First-principles data

gas-phase dissociative electron attachment e⁻ + GaMe3(CO) → GaMe2(CO)⁻ + CH3
functional: PBE0-D3(BJ)//ωB97X-D3(BJ)
remark: not checked against measurements
thermodynamic threshold energy at 0 K: 1.94 eV

gaseous triethylantimony (SbEt3), Sb atom (bonded to 3 C), free molecule
functional: RPBE ΔSCF on r2SCAN+rVV10 geometries
remark: its lab check passed, but lacked some of these elements; its calibration, in a metal, may not carry over
Sb 3d5/2 BE (vs. E_vac, one-point calibration to experiment): 533.90 eV

the aqueous cleavage of the Y-O bond of Y(OH)2(H2O)-OSi(OH)3 (a cluster model of a silicate of Y) by F⁻, 3 further explicit waters, etchant at 1 mol/L, a path on which the metal first binds the new group
functional: ωB97M-V/C-PCM//B3LYP-D4
remark: this method missed its lab check; rough, as its top isn't a saddle; the metal has fewer neighbors than in many solids, so may react far more easily than its film; the metal may hold too few waters; ωB97M-V's barriers on metals are below measured ones; forms with a further bridge, which can be much lower, were left out
Δ‡G at 25 °C (greatest increase from the reactants or any preceding local minimum): 62.2 kJ mol⁻¹
log10(k_Eyring/s⁻¹) per bond at 25 °C with 1 mol/L etchant: 1.9

PH3 on clean Pd(111), coverage 0.95 × 10¹⁴ cm⁻², molecular state
functional: rev-vdW-DF2
remark: the same calculation in r2SCAN+rVV10 missed its lab check
adsorption energy, negative when adsorption is favourable: -1.67 eV

Si vacancy with added H near the interface of SiO2 on the polar faces of 4H-SiC, in the 4H-SiC, 3.2 Å away from interface 1 with SiO2, Si face (0001)
functional: HSE06
remark: one site in one model; not checked against measurements
binding energy with respect to atomic H (positive = exothermic binding), q = -1 → -1: 4.24 eV
binding energy with respect to atomic H (positive = exothermic binding), q = -2 → -2: 4.30 eV
binding energy with respect to atomic H (positive = exothermic binding), q = -3 → -3: 4.40 eV
energy cost of removing the bound H as a free atom with E_F at the conduction band edge of 4H-SiC: 4.40 eV

Si (Fd-3m) with As on 1.85% of the Si sites (9.2×10²⁰ cm⁻³), periodic array of neutral dopants, at the undoped r2SCAN lattice, no spin-orbit coupling
functional: LAK on r2SCAN geometries
remark: not checked against measurements
Fermi level relative to the conduction band minimum in the rigid-band model of the undoped host with the same number of electrons: 0.255 eV
N(E_F) of the undoped host with rigid bands filled to the same electron concentration: 6.6e+21 per eV per cm³

gaseous AlH2(OEt), name: ethoxodihydridoaluminium
functional: ωB97M-V//ωB97X-D3(BJ)
Al 3p character of the excess-electron orbital in the relaxed anion: 67 %
Al 3s character of the excess-electron orbital in the relaxed anion: 14 %
H 1s character of the excess-electron orbital in the relaxed anion: 7 %
O 2p character of the excess-electron orbital in the relaxed anion: 5 %
contribution from outside the free atoms' occupied shells to the extra electron's orbital in the optimised anion: 7 %
rms radius of the anion orbital holding the extra electron after geometry relaxation: 2.3 angstrom

O(2×2)/Ru(0001) surface with hcp-site O at 1/4 ML coverage, Zr atom (bonded to 3 N and 5 C, and to O of the surface) of intact adsorbed ZrCp(NMe2)3, adsorption density 0.99 nm⁻²
functional: r2SCAN on r2SCAN+rVV10 geometries
ground-state QTAIM charge of Zr: 2.32 e
Bader charge on Zr in the core-hole state, including the charge of the hole: 2.13 e
core-hole-induced increase in the adsorbate's Bader electron count (overestimates CT): 0.80

the hcp Ru(0001) / 7 atomic planes of bcc Ta(110) / hcp Ru(0001) junction, listed from the bottom up, matched at 11:9:11 surface cells, strained by up to 0.1%, each crystal's close-packed rows turned from the last one's by 5° then 5°
functional: r2SCAN
remark: an idealized interface
net Bader charge of the lower Ru normalized to interface area: -5.3 e/nm²
Bader net charge per nm² of interface, Ta: 10.6 e/nm²
σ_Bader(Ru, top): -5.3 e/nm²

gas-phase Si(SiH3)2 fragmentation yielding Si(SiH3) and SiH3
functional: CCSD(T)//ωB97X-D3(BJ)
remark: not checked against measurements
bond dissociation energy D_0: 2.66 eV

gas-phase dissociative electron attachment e⁻ + SiH2(nBu) → SiH2 + nBu⁻
functional: CCSD(T)//ωB97X-D3(BJ)
remark: not checked against measurements
thermodynamic threshold energy at 0 K: 2.58 eV

interstitial hydrogen in amorphous gallium zinc oxide (Ga:Zn = 5:1), 174-atom supercell, sample 8
functional: DD-PBE0
remark: a learned potential made the glass; the activation energy is too high, to judge by measurements
minimax barrier for long-range diffusion starting at the lowest-energy site, charge state +1: 1.43 eV

V_O in amorphous In-Ga-Zn-O (In:Ga:Zn = 3:1:1 at. ratio), averaged over 3 sites with 2 In and 1 Zn around the O site
functional: HSE06
remark: a learned potential made the glass; probably too shallow; leaves out levels buried in the valence band; some of its traps are shallow in r2SCAN, and may ionise in a larger cell
occupied defect-state KS energy minus CBM energy, charge 0: -0.62 eV

formation of the WHCl2⁺/H⁻ ion pair in electron collisions with free WH2Cl2 molecules
functional: CCSD(T)//ωB97X-D3(BJ)
remark: not checked against measurements
thermodynamic threshold energy at 0 K: 10.25 eV

P_Si in NiSi(111) (Ni/Si-terminated, site depth 2.5 Å), crystal axes b, a, c in order of increasing length
functional: rev-vdW-DF2
vertical position of P above the clean surface's outermost atoms: -2.50 angstrom
P displacement from the ideal lattice site: 0.04 angstrom
d_min(P–Ni): 2.18 angstrom
QTAIM charge of P: -0.21 e
max. host atom displacement: 0.10 angstrom

SiO2 (amorphous, dried, strained exposed Si, 1.4 free OH/nm²), GeH4 adsorbed, supercell area of 1.45 nm²
functional: transition-state theory on ωB97M-V//r2SCAN+rVV10
remark: not checked against measurements; one patch of a glass that a learned potential made; the slab has a lower form
activation energy for molecular desorption from the Arrhenius equation at 250 °C: 0.23 eV
log10 k_des (k_des in s⁻¹) for desorption of the intact molecule at 150 °C: 11.2
log10 k_des (k_des in s⁻¹) for desorption of the intact molecule at 250 °C: 11.8
log10 k_des (k_des in s⁻¹) for desorption of the intact molecule at 350 °C: 12.1
log10 k_des (k_des in s⁻¹) for desorption of the intact molecule at 450 °C: 12.4